## reaction Ru(Me-amd)2(CO)2* → Ru(Me-amd)(CO)2* + Me-amd* on Ru(0001) precovered with 5.7 NH per nm², 1.59 nm² cell, Me-amd: N,N'-dimethylacetamidinate
r²SCAN+rVV10//rev-vdW-DF2 results
remark: the same calculation in rev-vdW-DF2 missed its lab check on clean surfaces' barriers; the clean surface was searched harder than the layer; it binds differently on the clean surface
energy of the transition state less that on the clean surface, both relative to the gas: 1.69 eV